DFT results

clean (110) surface of RuAl, surface Ru atom (bonded to 6 Al and 4 Ru, and to C of the adsorbate; 0.1 Å above the adsorbate-free surface's top heavy atom; one of 2 alike) beside reacted Cr(CO)6 (split into C5CrO5 (on Al and Ru) and CO (on Al and Ru)), coverage 1.00 per nm²
functional: PBEsol ΔSCF on r2SCAN+rVV10 geometries
remark: its lab check passed, but had no case like this; its calibration, in a metal, may not carry over; other products may be lower
Ru 3d5/2 core-level binding energy (CLBE, Fermi-level reference, aligned to one measured peak): 278.72 eV

Mo [Im3̄m], ledge along [010] on the (100)-oriented surface, unreconstructed, one layer high, from the vicinal (701) surface with terraces 10.9 Å wide
functional: PBEsol
remark: rough, as it depends on the slab's thickness; such dipoles came out smaller than the few measured ones
step dipole per period along the edge (positive values lower the work function): 0.021 D